Calculated properties

[PET-OMat-S (machine-learned potential)] Ru2PdSi2 (P4/mbm): incompressibility = 214 GPa
[BLYP] BaAu2SiSe4 (I222): electron band mass = 0.28 m₀